First-principles data

[r2SCAN on HSE06 geometries] alpha-Al2O3 [R-3c], C on Al's site next to a vacancy of Al, charge -1, spin 1/2, about C1 symmetry, nucleus: O with 3 Al at 1.87 to 1.94 Å, with the most spin: ¹⁷O C_Q = -10.6 MHz, atomic spin population (Voronoi partitioning) = 0.665 electrons
[r2SCAN on HSE06 geometries] α-quartz SiO2 [P3221], Ge on Si's site next to N on O's site, charge 0, spin 1/2, about C1 symmetry, nucleus: O with 2 Si at 1.60 to 1.61 Å, 2.66 Å from the atom with the most spin: ¹⁷O C_Q = -5.01 MHz, atomic spin population (Voronoi partitioning) = 0.007 electrons
[r2SCAN on HSE06 geometries] m-hafnium oxide, Hf-site Y (YHf), charge +1, spin 1, about C1 symmetry, nucleus: O with 2 Hf at 2.14 to 2.17 Å and 1 Y at 2.36 Å, with the most spin (remark: a lower, rearranged state exists): ¹⁷O C_Q = -12.1 MHz, atomic spin population (Voronoi partitioning) = 0.683 electrons
[r2SCAN on HSE06 geometries] bixbyite indium oxide [Ia-3], In-site Ca (CaIn), charge 0, spin 1/2, on the In site with 6 O at a mean 2.18 Å, about C1 symmetry, nucleus: O with 4 In at 2.12 to 2.25 Å, 2.71 Å from the atom with the most spin (remark: a lower, rearranged state exists): ¹⁷O C_Q = -2.52 MHz, atomic spin population (Voronoi partitioning) = 0.106 electrons
[r2SCAN on HSE06 geometries] IGZO [P2/m], Sn–vacancy defect pair (SnGa–VGa), Ga and Zn ordered in rows, charge -1, spin 1/2, about C1 symmetry, nucleus: O with 2 Ga at 1.88 to 2.21 Å and 2 Zn at 1.98 to 1.99 Å, 2.55 Å from the atom with the most spin (remark: this charge is never the stable one; the sign means little, as η is near 1): ¹⁷O C_Q = -3.10 MHz
[r2SCAN on HSE06 geometries] monoclinic ZrO2 [P21/c], vacancy of O next to a vacancy of Zr, charge -1, spin 1/2, on the O site with 3 Zr at a mean 2.09 Å, about C1 symmetry, nucleus: O with 3 Zr at 2.06 to 2.17 Å, 2.6 Å from the atom with the most spin (remark: this charge is never the stable one): ¹⁷O C_Q = 0.85 MHz, atomic spin population (Voronoi partitioning) = 0.052 electrons
[r2SCAN on HSE06 geometries] wurtzite ZnO [P63mc], Se on O's site, charge +1, spin 1/2, about C1 symmetry, nucleus: O with 4 Zn at 1.95 to 1.99 Å, 3.29 Å from the atom with the most spin: ¹⁷O C_Q = -0.84 MHz, atomic spin population (Voronoi partitioning) = 0.039 electrons
[r2SCAN on HSE06 geometries] rutile TiO2 [P42/mnm], vacancy of Ti, charge -3, spin 1/2, about C1 symmetry, nucleus: O with 3 Ti at 1.94 to 2.00 Å, 2.45 Å from the atom with the most spin (remark: this charge is never the stable one): ¹⁷O C_Q = 1.50 MHz, atomic spin population (Voronoi partitioning) = 0.131 electrons
[r2SCAN on HSE06 geometries] beta-gallium oxide [C2/m], Ga-site Co (CoGa), charge +1, spin 1/2, on the Ga site with 6 O at a mean 2.00 Å, about Cs symmetry, nucleus: O with 3 Ga at 1.91 to 2.10 Å and 1 Co at 1.95 Å, 1.95 Å from the atom with the most spin, mean of 2 alike: ¹⁷O C_Q = -3.88 MHz, atomic spin population (Voronoi partitioning) = -0.015 electrons